DFT results

When Co on the In site (Co_{In}) in ordered In₀.₇₅Al₀.₂₅As (P-43m) (an ordered alloy, with the pure elements as reservoirs) is calculated with r2SCAN+rVV10 with HSE06 band edges (remark: not checked against measurements), the formation energy with the Fermi level at midgap is 1.69 eV and the ground-state defect charge for E_F − E_V = E_g/2 is -1 e.
When a Co interstitial (Coᵢ) in 4H-silicon carbide (with the pure elements as reservoirs) is calculated with r2SCAN with HSE06 band edges (remark: a lower state may be missing; not checked against measurements), the formation energy with the Fermi level at midgap is 4.61 eV and the ground-state defect charge for E_F − E_V = E_g/2 is 1 e.
We ran r2SCAN with HSE06 band edges on Mg on Zr's site in monoclinic ZrO2 (P21/c) (with the pure elements as reservoirs) (remark: not checked against measurements) and found that its formation energy with the Fermi level at midgap is 4.72 eV and its ground-state defect charge for E_F − E_V = E_g/2 is -2 e.
When Ta on the Zr site (Ta_{Zr}) in ordered Hf₀.₅Zr₀.₅O₂ (P2₁) (an ordered alloy, with the pure elements as reservoirs) is calculated with rev-vdW-DF2 with HSE06 band edges (remark: not checked against measurements), the formation energy with the Fermi level at midgap is 1.54 eV and the ground-state defect charge for E_F − E_V = E_g/2 is 1 e.
When Re on Mo's site in 3R-MoS2 (R3m) (with the pure elements as reservoirs) is calculated with r2SCAN+rVV10 with HSE06 band edges (remark: not checked against measurements), the formation energy with the Fermi level at midgap is 1.65 eV and the ground-state defect charge for E_F − E_V = E_g/2 is 1 e.
We ran r2SCAN with HSE06 band edges on Ir on the Zn site (Ir_{Zn}) in ZnInGaO₄ (indium gallium zinc oxide) (R3m) (with the pure elements as reservoirs) (remark: not checked against measurements) and found that its formation energy with the Fermi level at midgap is 3.12 eV and its ground-state defect charge for E_F − E_V = E_g/2 is 2 e.
We ran r2SCAN with HSE06 band edges on substitutional S (S_{Ge}) in α-germanium (in the growth that favours it most, with chemical potentials relative to the elements of -0.6 eV for S and 0 eV for Ge) (remark: an unsure finite-size correction; not checked against measurements) and found that its formation energy with the Fermi level at midgap is 2.08 eV.
When P on Cd's site in wurtzite CdS (P63mc) (with the pure elements as reservoirs) is calculated with rev-vdW-DF2 with HSE06 band edges (remark: not checked against measurements), the formation energy with the Fermi level at midgap is 2.44 eV and the ground-state defect charge for E_F − E_V = E_g/2 is 1 e.
When La on the Zn site (La_{Zn}) in ZnTe (zinc telluride) (F-43m) (with the pure elements as reservoirs) is calculated with rev-vdW-DF2 with HSE06 band edges (remark: not checked against measurements), the formation energy with the Fermi level at midgap is -0.69 eV and the ground-state defect charge for E_F − E_V = E_g/2 is 1 e.
We ran HSE06 on Hg on the Ga site (Hg_{Ga}) in alpha-gallium nitride (with the pure elements as reservoirs) (remark: not checked against measurements) and found that its formation energy with the Fermi level at midgap is 4.93 eV, its ground-state defect charge for E_F − E_V = E_g/2 is -1 e, its formation energy at the VBM for charge state +1 is 5.65 eV, its formation energy at the VBM for charge state 0 is 5.84 eV and its formation energy at the VBM for charge state -1 is 6.53 eV.
We ran HSE06 on a Ni interstitial (Niᵢ) in wurtzite beryllium oxide (with the pure elements as reservoirs) (remark: a lower state may be missing; a hybrid suits this metal reservoir poorly; not checked against measurements) and found that its formation energy with the Fermi level at midgap is 7.62 eV, its ground-state defect charge for E_F − E_V = E_g/2 is 1 e, its formation energy at the VBM for charge state +3 is -0.98 eV, its formation energy at the VBM for charge state +2 is -0.88 eV, its formation energy at the VBM for charge state +1 is 2.84 eV and its formation energy at the VBM for charge state 0 is 8.19 eV.
When a Cu interstitial (Cuᵢ) in α-quartz germanium dioxide (P3₁21) (with the pure elements as reservoirs) is calculated with rev-vdW-DF2 with HSE06 band edges (remark: a lower state may be missing; not checked against measurements), the formation energy with the Fermi level at midgap is 0.33 eV and the ground-state defect charge for E_F − E_V = E_g/2 is 1 e.